First-principles data

monoclinic hafnium dioxide (P21/c), (Sr_Hf + Cu_i) complex, charge 0, spin 1/2, about C1 symmetry, nucleus: Sr with 7 O at 2.27 to 2.48 Å, part of the defect, 3.04 Å from the atom with the most spin by hybrid DFT (HSE06) (remark: the isotropic part lacks core polarization) => smallest-magnitude principal value of the ⁸⁷Sr hyperfine tensor 0.64 MHz, strontium-87 hyperfine tensor eigenvalue with the middle absolute value 0.66 MHz, ⁸⁷Sr A-tensor principal value A_3 (ordered by increasing magnitude) 0.73 MHz